Formula	Symmetry	System	Theory	Remark	Mg-O bond length (most elongated bond of this type) under a shear strain of 17.5% [Å]	Mg-O bond length (most elongated bond of this type) under a shear strain of 21% [Å]	Mg-O bond length (most elongated bond of this type) under a shear strain of 24.5% [Å]	Mg-O bond length (most elongated bond of this type) under a shear strain of 28% [Å]	Mg-O bond length (most elongated bond of this type) under a shear strain of 31.5% [Å]	Mg-O bond length (most elongated bond of this type) under a shear strain of 35% [Å]
MgO	Fm-3m	sheared along [-1-12] on (111), cell otherwise free to relax	DFT (r2SCAN)	past the first instability in r2SCAN	2.327	2.381	2.436	2.492	2.550	2.610